{"formula": "Ag₂CdGeSeTe₃", "sg": "Cm", "case": "uniaxial [100] strain of -1%", "xc": "r²SCAN", "longest distance from Se to its first shell of neighbours [Å]": 2.721, "mean transverse strain [%]": 0.346}